Computed values

crystal	space group	method	electron effective mass [m₀]
LiCd2AlSe4	I-42m	N12	0.17